* Pd(100)|MgO|NiO|MgO at −0.5% strain: VASP (PBE+U) work function 3.39 eV, ordering energy 80.0 meV, work of separation 0.669 J/m²